Calculated properties

1. Li2MnO2 [P-3m1]: r2SCAN+U E_f -2.00 eV per atom
2. Mn4AuS8 [F-43m]: r2SCAN E_f -0.69 eV per atom
3. SrGa2Te2Se2 [Cccm]: r2SCAN+rVV10 E_f -1.03 eV per atom
4. Ga2Rh3Mg [P4/mmm]: r2SCAN E_f -0.74 eV per atom
5. Sc6SbSe2S3 [C2/m]: r2SCAN E_f -1.83 eV per atom
6. InPd3Ti [C2/c]: r2SCAN E_f -0.61 eV per atom
7. Na5WO6 [C2/m]: r2SCAN E_f -1.95 eV per atom
8. PbSr4Te5 [I4/mmm]: r2SCAN+rVV10 E_f -1.72 eV per atom
9. silver(III) fluoride [Im-3]: r2SCAN E_f -1.16 eV per atom
10. In8Ni4Y [I4/mmm]: r2SCAN E_f -0.21 eV per atom
11. nickel(II) perrhenate [C2/m]: r2SCAN+U+rVV10 E_f -1.70 eV per atom
12. Ir9W2V [P4/mmm]: r2SCAN E_f -0.38 eV per atom
13. BiGa2As [P-4m2]: r2SCAN+rVV10 E_f -0.15 eV per atom
14. Laves phase Ni3Ti2Si: r2SCAN E_f -0.64 eV per atom
15. Ir3LaSi2 [Imma]: r2SCAN E_f -1.03 eV per atom
16. IrRhGe4 [C2/c]: r2SCAN E_f -0.25 eV per atom
17. InCeBaBr6 [P-31c]: r2SCAN+U E_f -1.96 eV per atom
18. GaHfRu2 [Fm-3m]: r2SCAN E_f -0.64 eV per atom
19. Sn3Ir2RhY3 [P-62m]: r2SCAN E_f -0.93 eV per atom
20. MoV2Zr [Immm]: r2SCAN E_f 0.09 eV per atom
21. In11Sr28 [Imm2]: r2SCAN E_f -0.39 eV per atom
22. Ag7Sr3Ge4 [C2/m]: r2SCAN E_f -0.28 eV per atom
23. K3EuB2O6 [Pnnm]: r2SCAN E_f -2.54 eV per atom
24. Ga3Na4Ge3O12Cl [P-43n]: r2SCAN E_f -2.01 eV per atom